Relaxed structures from a DFT study of the reaction Si-O + HCl → Si-Cl + H-O of one molecule with one Si-O bond in amorphous SiOₓ with x = 1.75 (modelled as Si40O70)

They can include metastable forms, forms that only their symmetry keeps from distorting, and reference structures, such as a clean host or a free molecule. Many lattices were held, and may come from another functional. Learned potentials proposed many of the starting structures, and made any amorphous part.

A cell of the film with the gas or its products, at a minimum along the reaction's path (1 Cl, 1 H, 70 O and 40 Si atoms), relaxed in r2SCAN+rVV10:
112
Lattice="11.7661 0.1182 -0.249 0.117 11.8672 0.2287 -0.248 0.2287 11.9931" pbc="T T T"
O 10.865 8.334 0.193
O 5.707 11.02 0.321
O 3.326 0.55 0.592
Si 9.437 7.813 0.761
O 8.187 1.406 0.97
O 0.208 5.382 1.012
O 4.847 8.182 1.033
O 4.625 4.31 1.126
Si 4.823 11.816 1.43
O 8.72 8.996 1.592
O 9.733 6.498 1.678
O 5.696 1.076 1.823
Si 11.162 5.812 2.12
Si 7.273 0.852 2.206
Si 5.485 4.774 2.39
O 5.989 6.307 2.352
O 6.799 3.855 2.507
Si 5.337 7.79 2.536
O 4.416 10.813 2.626
O 7.671 11.143 2.682
O 11.019 4.367 2.857
Si 7.942 9.563 2.892
O 6.546 8.756 3.064
O 2.054 7.196 3.475
O 11.494 8.81 3.455
O 7.582 1.658 3.578
O 4.555 4.596 3.703
Si 0.453 7.201 3.804
O 10.376 1.935 3.922
Si 7.452 3.252 3.858
Si 3.474 7.79 4.024
Si 10.394 3.558 4.115
O 8.837 3.982 4.161
O 8.938 9.347 4.158
Si 3.99 10.697 4.168
O 3.124 9.349 4.343
O 10.774 11.195 4.436
Si 10.507 9.601 4.497
O 3.077 11.935 4.651
Si 10.88 0.756 4.91
O 6.548 3.625 5.146
O 5.305 10.542 5.107
Si 4.999 4.114 5.198
O 0.669 1.017 5.334
O 0.213 6.776 5.377
O 3.93 7.051 5.398
O 4.16 2.764 5.491
Si 2.129 0.496 5.762
O 10.854 9.068 6
Si 11.166 4.123 6.225
O 10.143 0.731 6.39
O 0.951 4.452 6.489
Si 4.372 5.951 6.511
Si 0.226 7.831 6.621
O 1.704 8.492 6.59
O 6.547 8.876 6.749
Si 5.49 10.099 6.656
Si 3.304 2.206 6.768
O 10.122 5.241 6.761
O 1.988 11.083 6.946
O 7.95 6.59 7.158
O 11.116 2.902 7.309
O 4.086 9.559 7.289
H 9.486 10.986 7.283
O 3.126 5.455 7.429
Si 2.477 9.629 7.43
O 5.967 11.439 7.409
Si 2.191 4.121 7.477
O 5.395 6.644 7.549
Si 6.736 7.539 7.652
Si 10.211 1.647 7.787
O 4.313 1.617 7.907
Si 8.988 5.564 7.866
O 6.913 1.887 7.998
O -0.037 7.213 8.076
Si 5.695 0.832 8.176
Cl 8.828 10.477 8.274
O 8.267 4.188 8.365
Si 8.222 2.579 8.676
O 1.978 9.43 8.942
O 11.002 0.9 9.001
O 1.639 3.894 8.972
O 9.683 6.34 9.117
O 7.02 7.959 9.175
Si 11.108 7.11 9.318
O 5.634 0.258 9.678
O 2.346 1.689 10.248
O 8.125 2.358 10.305
Si 2.183 3.28 10.35
O 0.293 5.981 10.412
O 11.048 10.431 10.356
Si 2.439 9.43 10.48
O 3.793 8.584 10.566
O 3.617 3.979 10.694
Si 7.002 8.447 10.711
Si 11.092 12.01 10.673
Si 11.386 8.917 10.795
O 7.236 10.06 10.764
O 2.754 10.951 10.903
Si 6.582 11.495 11.147
Si 2.134 0.475 11.295
O 9.684 0.537 11.324
O 4.859 6.307 11.281
Si 8.182 1.147 11.419
O 1.236 8.785 11.358
O 1.102 3.725 11.489
O 8.212 7.697 11.507
Si 4.928 7.922 11.502
O 0.537 0.379 11.569
Si 3.816 5.182 11.759
Si 0.897 5.328 11.753
O 2.388 5.913 12.028

A cell of the film with the gas or its products, at a minimum along the reaction's path (1 Cl, 1 H, 70 O and 40 Si atoms), relaxed in r2SCAN+rVV10:
112
Lattice="11.7661 0.1182 -0.249 0.117 11.8672 0.2287 -0.248 0.2287 11.9931" pbc="T T T"
O 10.866 8.36 0.207
O 5.711 11.012 0.338
O 3.322 0.536 0.614
Si 9.429 7.84 0.752
O 8.193 1.413 0.98
O 0.202 5.404 1.002
O 4.63 4.323 1.111
O 4.849 8.207 1.051
Si 4.826 11.813 1.445
O 8.7 9.013 1.587
O 9.723 6.521 1.664
O 5.699 1.082 1.822
Si 11.153 5.836 2.108
Si 7.275 0.861 2.214
Si 5.482 4.781 2.382
O 5.987 6.316 2.355
O 6.794 3.861 2.504
Si 5.338 7.798 2.549
O 4.437 10.819 2.655
O 7.669 11.152 2.7
O 11.008 4.4 2.86
Si 7.936 9.571 2.899
O 6.544 8.763 3.091
O 11.509 8.837 3.446
O 2.057 7.221 3.471
O 7.58 1.669 3.584
O 4.544 4.596 3.688
Si 0.456 7.222 3.791
O 10.37 1.959 3.889
Si 7.445 3.263 3.858
Si 3.481 7.795 4.034
Si 10.383 3.577 4.111
O 8.826 4 4.163
O 8.949 9.343 4.154
Si 3.992 10.717 4.194
O 3.154 9.353 4.376
O 10.759 11.223 4.409
Si 10.513 9.632 4.469
O 3.033 11.935 4.635
Si 10.842 0.783 4.901
O 6.532 3.629 5.142
Si 4.979 4.105 5.183
O 5.292 10.62 5.163
O 0.636 1.027 5.34
O 0.208 6.8 5.368
O 3.915 7.038 5.401
O 4.141 2.751 5.464
Si 2.092 0.497 5.752
O 10.878 9.104 5.985
Si 11.151 4.122 6.232
O 10.091 0.774 6.358
O 0.939 4.451 6.488
Si 4.358 5.932 6.505
Si 0.241 7.84 6.618
O 1.72 8.49 6.602
Si 3.287 2.194 6.743
O 6.515 8.857 6.733
Si 5.498 10.114 6.691
O 10.121 5.256 6.767
O 1.962 11.081 6.937
O 7.958 6.608 7.169
H 9.862 9.84 7.237
O 11.092 2.911 7.323
O 4.085 9.594 7.322
O 3.114 5.446 7.43
Si 2.475 9.644 7.442
Si 2.182 4.11 7.471
O 5.397 6.61 7.532
O 6.044 11.397 7.502
Si 6.719 7.53 7.65
Si 10.18 1.641 7.764
O 4.298 1.567 7.86
Si 8.99 5.576 7.876
O 6.888 1.913 8.015
O -0.067 7.253 8.073
Si 5.69 0.836 8.197
Cl 9.005 10.144 8.171
O 8.262 4.201 8.371
Si 8.212 2.591 8.681
O 10.973 0.892 8.979
O 1.631 3.878 8.965
O 1.966 9.44 8.95
O 9.687 6.344 9.13
O 6.953 7.941 9.181
Si 11.104 7.129 9.327
O 5.6 0.327 9.722
O 2.386 1.714 10.272
O 8.119 2.373 10.312
Si 2.195 3.303 10.351
O 0.311 6.003 10.401
O 11.06 10.45 10.373
Si 2.433 9.447 10.489
O 3.792 8.612 10.58
O 3.62 4.029 10.67
Si 6.994 8.485 10.695
O 7.219 10.102 10.699
Si 11.09 12.031 10.665
Si 11.388 8.935 10.808
O 2.742 10.972 10.9
Si 6.569 11.52 11.154
Si 2.137 0.495 11.304
O 9.681 0.552 11.319
O 4.868 6.345 11.293
Si 8.18 1.163 11.426
O 1.237 8.797 11.372
O 1.117 3.751 11.491
O 8.22 7.747 11.481
Si 4.933 7.959 11.517
O 0.534 0.424 11.554
Si 3.821 5.217 11.753
Si 0.905 5.353 11.75
O 2.393 5.943 12.035

A cell of the film after the reaction (1 Cl, 1 H, 70 O and 40 Si atoms), relaxed in r2SCAN+rVV10:
112
Lattice="11.7661 0.1182 -0.249 0.117 11.8672 0.2287 -0.248 0.2287 11.9931" pbc="T T T"
O 10.769 8.423 0.102
O 5.704 10.957 0.443
Si 9.387 7.878 0.729
O 3.306 0.46 0.84
O 0.052 5.532 0.799
O 5.019 8.129 1.129
O 8.105 1.339 1.159
O 4.486 4.326 1.222
O 8.644 9.083 1.511
Si 4.814 11.693 1.585
O 9.744 6.643 1.727
O 5.633 0.971 2.021
Si 11.209 5.949 2.018
Si 7.205 0.763 2.375
O 6.702 3.7 2.506
Si 5.421 4.681 2.467
O 6.015 6.184 2.477
Si 5.462 7.71 2.638
O 4.482 10.622 2.745
O 11.15 4.563 2.836
Si 8.023 9.509 2.941
O 7.641 11.078 2.894
O 10.855 2.041 3.245
O 6.698 8.615 3.216
O 11.737 8.804 3.22
O 2.236 7.118 3.402
O 7.53 1.591 3.738
Si 0.631 7.198 3.686
Si 7.48 3.224 3.839
O 4.549 4.467 3.814
O 11.028 11.203 3.776
Si 10.528 3.514 3.889
O 8.943 3.825 3.881
O 9.19 9.299 4.049
Si 3.596 7.711 4.081
Si 10.771 9.663 4.206
Si 10.932 0.778 4.266
Si 3.985 10.624 4.275
O 3.205 9.235 4.504
O 2.962 11.837 4.572
H 8.777 0.903 4.838
O 6.699 3.729 5.165
O 0.537 0.865 5.343
O 9.657 0.909 5.252
Si 5.096 4.029 5.294
O 0.362 6.854 5.284
O 5.255 10.65 5.288
O 3.978 6.916 5.435
O 4.401 2.598 5.604
Si 2.044 0.421 5.703
O 11.203 9.312 5.739
Si 11.014 3.784 6.202
Si 0.345 7.932 6.51
O 0.785 4.19 6.571
Si 4.356 5.839 6.583
Si 3.323 2.078 6.722
O 9.968 4.888 6.806
O 1.873 8.402 6.753
O 6.549 8.832 6.767
Si 5.548 10.114 6.795
O 2.041 11.024 6.929
O 10.876 2.451 7.157
O 7.915 6.511 7.152
Si 2.134 3.956 7.441
O 3.031 5.326 7.383
Si 2.554 9.631 7.54
O 4.17 9.593 7.492
O 5.349 6.588 7.622
O 6.153 11.383 7.598
Si 6.711 7.475 7.66
O 11.55 7.47 7.651
O 4.209 1.384 7.917
Si 8.933 5.483 7.903
Cl 9.455 11.581 8.003
O 6.787 1.971 8.222
Si 5.665 0.794 8.306
Si 10.039 1.596 8.252
O 8.11 4.262 8.615
O 1.653 3.65 8.945
Si 8.086 2.663 8.952
O 2.009 9.526 9.044
O 9.715 6.329 9.054
Si 11.09 7.199 9.189
O 7.039 7.933 9.163
O 11.061 1.283 9.494
O 5.554 0.264 9.824
O 0.385 6.112 10.222
Si 2.12 3.236 10.418
O 11.062 10.576 10.385
O 2.291 1.651 10.528
O 7.986 2.386 10.573
Si 2.406 9.442 10.597
Si 6.967 8.433 10.692
O 3.732 8.563 10.732
Si 11.325 9.012 10.734
O 7.187 10.05 10.744
O 3.534 3.981 10.761
Si 11.086 12.093 10.961
O 2.706 10.931 11.117
Si 6.544 11.457 11.242
O 0.982 3.824 11.424
O 4.836 6.272 11.361
O 1.15 8.782 11.376
O 8.153 7.672 11.514
Si 2.09 0.432 11.56
O 9.616 0.503 11.562
Si 8.111 1.112 11.605
Si 0.839 5.439 11.623
Si 4.935 7.888 11.567
Si 3.74 5.188 11.822
O 0.512 0.32 11.926
O 2.325 5.961 12.028

A cell of the film with the gas or its products, at a minimum along the reaction's path (1 Cl, 1 H, 70 O and 40 Si atoms), relaxed in r2SCAN+rVV10:
112
Lattice="11.6519 -0.2501 0.1872 -0.25 11.7529 0.1363 0.1864 0.1357 11.909" pbc="T T T"
O 5.367 3.016 0.148
O 11.429 2.786 0.473
Si 6.352 8.516 0.675
O 7.854 3.669 0.929
O 2.188 7.107 0.972
Si 11.189 4.258 1.135
O 7.865 8.44 1.264
Si 2.733 1.548 1.544
Si 9.008 4.466 1.766
O 1.239 0.95 1.866
O 8.679 6.043 1.926
O 5.367 8.238 1.94
O 2.887 3.034 2.19
O 0.279 4.682 2.38
Si 8.682 7.596 2.366
Si 2.161 7.851 2.429
O 10.159 8.241 2.421
O 4.124 10.437 2.383
O 1.061 9.055 2.467
Si 4.186 0.191 2.794
Si 4.198 8.885 2.864
O 5.632 0.915 3.029
Si 0.186 0.658 3.08
O 9.105 3.746 3.215
O 10.682 1.543 3.284
Si 11.246 9.071 3.285
O 10.962 10.669 3.25
O 1.689 6.711 3.486
Si 1.161 5.175 3.64
O 8.146 1.375 3.727
Si 2.938 3.729 3.658
O 4.357 4.516 3.788
O 8.003 7.706 3.829
Si 9.429 2.342 3.933
Si 6.608 1.419 4.21
O 3.468 0.031 4.263
O 4.57 8.802 4.445
O 0.952 0.754 4.516
O 6.672 5.49 4.498
O 6.254 2.914 4.705
O 2.899 2.545 4.78
Si 5.575 4.357 4.846
O 11.21 8.462 4.782
O 0.228 5.174 4.99
Si 7.183 6.947 5.006
Si 2.46 0.996 5.096
O 6.485 0.447 5.495
O 9.688 2.748 5.478
Si 5.344 8.16 5.725
O 2.46 5.479 6.193
O 4.961 4.558 6.344
O 8.192 6.697 6.265
Si 0.869 5.681 6.399
Si 11.127 8.216 6.375
O 4.402 7.111 6.513
O 0.459 7.232 6.659
O 5.669 9.302 6.832
Si 3.895 5.644 6.914
Si 7.174 0.415 6.968
O 8.732 0.875 6.95
Si 9.566 2.256 7.005
O 11.536 9.667 7.021
Si 9.017 7.748 7.217
O 8.247 9.201 7.261
Si 2.482 0.94 7.41
O 11.052 2.044 7.615
O 2.039 2.51 7.622
O 0.436 4.704 7.622
Si 6.874 9.955 7.698
O 6.357 1.45 7.936
O 8.761 3.28 7.976
O 3.892 0.611 8.131
Si 0.627 3.151 8.072
O 1.092 11.767 8.244
Si -0.065 10.659 8.261
O 3.679 5.442 8.49
Cl 3.245 9.184 8.613
Si 5.143 1.201 8.976
O 10.195 11.064 8.994
H 2.077 9.123 9.163
O 0.25 9.479 9.345
O 6.659 9.792 9.313
O 9.342 5.335 9.443
Si 8.905 6.886 9.37
Si 8.772 3.833 9.494
O 4.606 2.535 9.686
O 0.609 3.014 9.68
O 7.363 7.013 9.858
Si 3.557 5.87 10.035
O 5.735 0.205 10.123
O 7.329 3.783 10.228
O 2.18 6.68 10.313
O 4.783 6.856 10.385
O 9.9 7.651 10.393
O 9.742 2.992 10.457
Si 6.658 10.875 10.533
Si 9.748 11.316 10.554
O 8.145 11.563 10.605
Si 11.008 8.734 10.807
Si 11.135 2.356 10.948
O 10.857 0.774 11.045
O 3.553 4.53 10.962
Si 6.252 6.962 11.046
Si 4.191 3.052 11.158
O 10.214 10.01 11.407
O 0.445 8.333 11.59
Si 1.344 6.992 11.66
Si 6.859 4.064 11.769
O 3.186 1.977 11.864
O 6.47 5.618 11.928
O 0.341 5.753 11.862
O 6.339 10.129 11.925

A cell of the film with the gas or its products, at a minimum along the reaction's path (1 Cl, 1 H, 70 O and 40 Si atoms), relaxed in r2SCAN+rVV10:
112
Lattice="11.6519 -0.2501 0.1872 -0.25 11.7529 0.1363 0.1864 0.1357 11.909" pbc="T T T"
O 11.404 2.743 0.485
Si 6.335 8.525 0.645
O 7.844 3.703 0.923
O 2.163 7.031 0.987
Si 11.193 4.24 1.101
O 7.85 8.425 1.225
Si 2.738 1.542 1.518
Si 9.015 4.481 1.756
O 1.249 0.942 1.857
O 8.686 6.054 1.948
O 5.351 8.24 1.909
O 2.887 3.023 2.18
O 0.282 4.703 2.339
Si 8.652 7.613 2.362
Si 2.142 7.835 2.411
O 10.121 8.268 2.444
O 1.038 9.034 2.443
O 4.135 10.44 2.374
Si 4.202 0.199 2.769
Si 4.179 8.881 2.834
O 5.645 0.929 3.002
Si 0.204 0.659 3.079
O 9.134 3.75 3.2
O 10.7 1.544 3.287
Si 11.24 9.073 3.285
O 10.974 10.673 3.258
O 1.679 6.715 3.501
Si 2.931 3.732 3.638
Si 1.154 5.173 3.615
O 8.152 1.397 3.71
O 4.346 4.526 3.759
O 7.928 7.753 3.804
Si 9.446 2.348 3.926
O 3.492 0.052 4.245
Si 6.613 1.438 4.188
O 6.657 5.508 4.444
O 4.531 8.783 4.422
O 0.975 0.756 4.513
O 6.245 2.931 4.688
O 2.904 2.562 4.78
Si 5.567 4.376 4.811
O 11.222 8.471 4.786
O 0.211 5.132 4.957
Si 7.136 6.965 4.981
Si 2.484 1.008 5.086
O 6.493 0.463 5.471
O 9.698 2.738 5.478
Si 5.287 8.168 5.726
O 2.441 5.455 6.154
O 8.165 6.703 6.218
O 4.967 4.617 6.31
Si 0.846 5.631 6.371
Si 11.116 8.183 6.369
O 4.313 7.163 6.546
O 0.415 7.172 6.644
O 5.609 9.328 6.817
Si 7.171 0.423 6.948
O 8.738 0.858 6.945
Si 3.863 5.657 6.89
O -0.059 9.829 6.887
Si 9.584 2.232 7.001
Si 8.984 7.748 7.18
O 8.194 9.19 7.246
Si 2.53 0.917 7.404
O 11.068 1.995 7.61
O 2.06 2.473 7.643
O 0.437 4.652 7.597
Si 6.829 9.961 7.68
O 6.364 1.483 7.901
O 8.792 3.264 7.974
O 3.937 0.567 8.134
Si 0.637 3.11 8.071
O 1.172 11.704 8.225
Si 0.02 10.597 8.295
O 3.634 5.428 8.461
Si 5.172 1.222 8.967
O 10.265 10.995 8.997
Si 8.916 6.88 9.323
O 6.603 9.806 9.295
O 9.354 5.329 9.436
O 0.391 9.49 9.436
Si 8.787 3.825 9.49
O 4.594 2.55 9.658
O 0.609 2.996 9.681
O 7.39 7.034 9.845
Si 3.557 5.883 10.002
O 5.814 0.278 10.126
O 7.338 3.788 10.215
O 2.206 6.733 10.292
O 4.802 6.87 10.287
O 9.944 7.679 10.279
H 2.145 9.823 10.346
O 9.743 2.976 10.46
Si 6.676 10.885 10.517
Si 9.786 11.271 10.543
O 8.186 11.515 10.563
Si 11.045 8.712 10.811
Si 11.134 2.33 10.947
O 3.559 4.554 10.942
O 10.872 0.746 11.025
Si 6.248 6.981 11.002
Si 4.189 3.068 11.135
Cl 3.086 10.138 11.175
O 10.243 9.978 11.421
Si 1.348 6.947 11.647
O 0.385 8.242 11.643
O 3.182 1.999 11.842
Si 6.856 4.084 11.75
O 0.392 5.659 11.776
O 6.449 5.635 11.888
O 6.351 10.15 11.915
O 5.552 3.167 12.031

A cell of the film after the reaction (1 Cl, 1 H, 70 O and 40 Si atoms), relaxed in r2SCAN+rVV10:
112
Lattice="11.6519 -0.2501 0.1872 -0.25 11.7529 0.1363 0.1864 0.1357 11.909" pbc="T T T"
O 0.104 5.894 0.109
O 0.054 3.258 0.273
Si 6.29 8.475 0.702
O 7.971 3.655 0.903
O 2.117 7.361 1.062
Si 11.283 4.398 1.21
O 7.794 8.474 1.312
Si 2.866 1.63 1.565
O 1.338 1.113 1.796
Si 9.068 4.478 1.79
O 8.675 6.048 1.906
O 5.267 8.148 1.929
O 3.053 3.097 2.253
O 10.132 8.263 2.336
Si 8.652 7.598 2.356
O 4.241 10.444 2.445
O 0.331 4.778 2.484
Si 2.107 7.966 2.581
O 0.967 9.126 2.706
Si 4.27 0.21 2.814
O 10.911 10.863 2.768
Si 0.22 0.744 2.91
Si 4.223 8.892 2.94
O 5.702 0.962 3.043
Si 11.08 9.297 3.139
O 10.768 1.671 3.22
O 9.107 3.781 3.259
O 1.718 6.759 3.599
O 8.226 1.371 3.75
Si 2.979 3.727 3.757
Si 1.213 5.217 3.772
O 7.977 7.676 3.821
Si 9.492 2.369 3.938
O 4.416 4.46 4.003
Si 6.688 1.399 4.241
O 3.539 0.039 4.273
O 0.956 0.573 4.366
O 4.714 8.771 4.491
O 6.785 5.448 4.695
O 10.628 9.17 4.688
O 2.758 2.486 4.803
O 6.352 2.87 4.826
Si 5.677 4.312 5.01
Si 2.409 0.899 5.06
O 0.297 5.173 5.143
Si 7.311 6.938 5.104
O 6.528 0.363 5.473
O 9.799 2.677 5.495
Si 5.392 8.09 5.811
Cl 1.437 9.13 6.06
O 8.49 6.803 6.232
Si 10.98 9.101 6.247
O 2.503 5.228 6.34
O 5.08 4.504 6.518
O 4.347 7.029 6.464
Si 0.912 5.367 6.646
O 8.741 0.785 6.915
Si 7.18 0.349 6.962
Si 9.702 2.075 6.987
Si 3.941 5.561 6.995
O 5.631 9.183 6.997
O 10.829 10.546 6.993
H 0.978 7.528 7.239
Si 9.214 7.875 7.249
O 8.237 9.202 7.334
Si 2.54 0.734 7.406
O 0.463 6.721 7.404
O 11.197 1.676 7.495
O 2.166 2.302 7.688
O 0.427 4.276 7.728
Si 6.853 9.918 7.779
O 6.378 1.406 7.921
O 9.041 3.121 8.03
O 3.974 0.408 8.1
Si 0.687 2.749 8.139
O 1.158 11.62 8.333
Si 11.315 10.768 8.521
O 3.723 5.485 8.574
Si 5.156 1.142 8.953
O 11.384 9.299 9.236
O 9.392 5.375 9.272
Si 8.992 6.928 9.362
O 6.715 9.833 9.407
O 10.22 11.593 9.383
Si 8.98 3.84 9.466
O 4.586 2.494 9.614
O 0.633 2.467 9.729
O 7.413 7.048 9.762
Si 3.632 5.895 10.12
O 5.728 0.215 10.163
O 7.529 3.709 10.175
O 2.268 6.689 10.447
O 4.849 6.912 10.405
O 10.008 3.212 10.523
O 9.853 7.616 10.558
Si 10.929 8.805 10.722
Si 6.624 10.883 10.651
Si 9.693 11.476 10.921
O 8.077 11.582 10.904
O 3.694 4.534 11.002
Si 6.352 6.963 11.001
Si 11.225 2.361 11.127
Si 4.313 3.041 11.114
O 0.572 8.54 11.327
O 10.233 10.056 11.492
O 10.629 0.931 11.617
Si 7.017 4.025 11.691
Si 1.366 7.182 11.692
O 6.607 5.577 11.802
O 3.327 2.011 11.888
O 5.715 3.103 11.944
O 6.191 10.084 11.979

A cell of the film with the gas or its products, at a minimum along the reaction's path (1 Cl, 1 H, 70 O and 40 Si atoms), relaxed in r2SCAN+rVV10:
112
Lattice="11.7108 -0.0934 -0.024 -0.0935 11.9076 -0.0671 -0.0239 -0.0672 11.7924" pbc="T T T"
Si 10.575 4.687 -0.027
O 1.166 8.416 0.061
Si 7.888 6.042 0.22
O 11.218 6.176 0.154
O 8.994 4.855 0.288
O 2.124 5.908 0.274
O 0.187 1.304 0.477
O 4.148 4.246 0.48
Si 8.351 0.331 0.598
Si 5.754 4.041 0.592
O 6.475 5.476 0.743
O 10.589 10.051 0.754
Si 6.313 9.929 0.883
O 6.861 11.466 0.897
O 11.292 3.707 1.011
O 8.358 7.291 1.113
Si 0.328 2.478 1.57
O 4.843 9.853 1.577
O 1.919 2.725 1.764
O 8.944 0.995 1.961
O 5.985 3.225 1.976
Si 7.783 8.497 2.028
Si 10.507 9.869 2.368
O 2.688 8.648 2.647
O 9.06 9.227 2.717
O 0.009 9.008 2.828
O 11.253 1.92 2.896
Si 3.884 9.736 2.858
Si 2.824 3.076 3.083
O 3.185 11.176 3.12
O 10.567 11.298 3.136
Si 10.024 0.891 3.182
O 6.864 7.853 3.194
Si 5.13 3.564 3.333
Si 1.33 8.423 3.539
O 2.095 4.431 3.594
O 5.157 5.171 3.637
O 1.074 6.854 3.863
O 2.599 1.739 4.009
O 4.829 9.328 4.122
Si 3.31 0.348 4.389
Si 5.95 8.191 4.488
O 9.276 1.263 4.577
O 5.878 2.85 4.596
Si 1.861 5.647 4.615
O 4.862 0.518 4.805
Si 4.879 6.172 4.898
O 1.568 9.245 4.896
O 3.266 6.315 5.106
Si 5.932 1.512 5.534
O 6.972 8.767 5.625
O 2.344 11.713 5.568
Si 8.192 0.921 5.755
O 1.002 4.975 5.819
O 8.142 11.198 5.826
Si 1.98 10.228 6.08
H 2.649 2.635 6.203
O 5.516 5.487 6.215
Cl 3.549 3.549 6.259
Si 7.232 10.072 6.547
O 3.29 9.604 6.812
O 5.766 10.697 6.823
O 5.452 1.627 7.113
O 0.734 10.367 7.091
O 8.586 1.682 7.171
Si 0.782 4.587 7.386
O 7.176 3.909 7.474
O 10.92 4.152 7.517
O 0.867 7.786 7.546
Si 6.282 5.244 7.59
Si 4.467 10.273 7.682
O 7.196 6.541 7.908
O 7.935 9.744 7.953
O 1.432 3.234 8.071
Si 0.337 9.21 8.14
Si 8.17 2.855 8.261
O 10.463 9.1 8.297
O 3.911 11.648 8.327
Si 1.473 6.527 8.38
Si 4.751 1.173 8.509
O 3.103 6.608 8.463
Si 9.962 4.251 8.817
O 5.217 5.053 8.795
O 4.951 9.209 8.774
O 9.552 5.828 8.855
Si 8.98 8.998 8.93
O 3.632 2.215 9.014
Si 8.3 6.825 9.068
Si 2.096 2.554 9.384
O 1.13 9.499 9.503
Si 4.122 5.956 9.573
O 5.893 1.041 9.657
O 1.312 1.219 9.854
O 0.896 6.642 9.885
Si 7.027 2.083 10.197
O 10.717 3.998 10.258
Si 4.779 8.786 10.315
O 4.831 7.177 10.379
O 8.982 9.676 10.406
O 10.875 11.472 10.384
O 7.641 6.452 10.495
O 2.088 3.602 10.625
O 3.376 9.334 10.882
Si 0.631 0.336 11.025
Si 1.789 9.56 10.967
O 6.278 3.251 11.054
O 6.022 9.387 11.144
Si 3.031 4.783 11.237
O 8.031 1.388 11.261
Si 9.766 10.743 11.344
Si 0.909 6.787 11.49
O 1.517 11.061 11.512

A cell of the film with the gas or its products, at a minimum along the reaction's path (1 Cl, 1 H, 70 O and 40 Si atoms), relaxed in r2SCAN+rVV10:
112
Lattice="11.7108 -0.0934 -0.024 -0.0935 11.9076 -0.0671 -0.0239 -0.0672 11.7924" pbc="T T T"
O 1.028 8.142 0.079
O 2.258 5.819 0.24
O 11.308 5.828 0.172
Si 7.957 5.997 0.164
O 1.675 10.672 0.223
Si 8.488 0.437 0.371
O 4.196 4.072 0.413
O 8.987 4.754 0.38
O 6.471 5.488 0.547
Si 5.812 4.012 0.567
O 7.03 11.496 0.621
O 11.145 3.225 0.669
Si 6.42 9.997 0.783
O 10.431 9.983 0.764
O 0.361 0.86 1.04
O 8.315 7.271 1.08
O 4.954 10.134 1.478
O 8.914 1.217 1.74
Si 0.271 2.35 1.662
O 1.792 2.884 1.796
O 6.01 3.373 2.049
Si 7.783 8.495 2.007
Si 10.394 9.957 2.385
O 2.711 8.979 2.476
Si 3.942 10.015 2.714
O 9.071 9.112 2.79
O 0.046 9.36 2.874
O 11.108 2.05 2.997
O 3.248 11.452 2.987
Si 9.822 1.046 3.088
Si 2.743 3.231 3.078
O 6.77 7.917 3.132
O 10.247 11.416 3.074
Si 5.025 3.752 3.306
O 1.191 7.069 3.425
Si 1.394 8.672 3.39
O 2.01 4.556 3.638
O 5.061 5.357 3.604
O 2.592 1.909 4.024
O 4.821 9.528 3.996
Si 3.265 0.494 4.359
O 8.965 1.447 4.4
Si 1.766 5.932 4.414
Si 5.859 8.334 4.412
O 5.586 3.05 4.662
O 4.794 0.595 4.879
Si 4.775 6.333 4.89
O 1.656 9.213 4.891
O 3.158 6.454 5.086
O 2.248 11.738 5.431
O 0.643 5.617 5.543
Si 5.767 1.705 5.556
O 6.871 8.886 5.566
Si 8.012 1.04 5.655
O 8.013 11.319 5.661
Si 2.087 10.252 6.031
O 5.424 5.659 6.208
Si 7.284 10.143 6.494
Cl 2.392 3.506 6.631
O 3.489 9.723 6.658
Si 0.874 4.843 6.955
O 8.543 1.714 7.058
O 5.205 1.921 7.082
O 5.922 10.771 7.093
O 7.25 4.009 7.198
O 0.978 10.407 7.202
O 11.236 4.025 7.441
Si 6.311 5.295 7.482
O 1.144 7.866 7.646
O 8.252 9.724 7.702
Si 4.506 10.353 7.736
O 7.218 6.578 7.902
Si 8.209 2.979 8.061
H 0.769 1.336 8.218
Si 0.594 9.254 8.267
O 3.889 11.749 8.276
O 9.693 5.859 8.446
Si 1.603 6.486 8.354
O 10.718 9.093 8.373
Si 4.703 1.288 8.487
O 3.221 6.487 8.489
Si 10.081 4.268 8.56
O 5.34 4.899 8.724
O 0.866 2.09 8.813
Si 9.172 9.027 8.829
Si 8.466 6.819 8.928
O 4.736 9.266 8.882
O 3.596 2.245 9.15
O 5.97 1.132 9.486
Si 4.268 5.805 9.539
O 1.359 9.511 9.662
Si 2.124 2.184 9.815
O 0.941 6.424 9.837
Si 7.109 2.164 10.034
O 10.538 4.006 10.097
O 5.083 7.037 10.227
O 9.104 9.847 10.234
Si 4.821 8.622 10.349
O 8.004 6.342 10.403
O 2.011 3.585 10.621
O 11.272 11.405 10.577
O 2.045 0.915 10.81
O 8.216 1.392 10.931
O 6.388 3.15 11.104
O 3.428 8.847 11.132
O 6.077 9.279 11.117
Si 3.101 4.662 11.186
Si 1.875 9.251 11.177
Si 9.914 10.796 11.28
Si 0.929 6.522 11.457
Si 0.957 0.013 11.572
Si 10.476 4.385 11.669
